1. Ga3AlNAs3 (space group Pmm2): GFN1-xTB (tight binding) volume 20.2 Å3/atom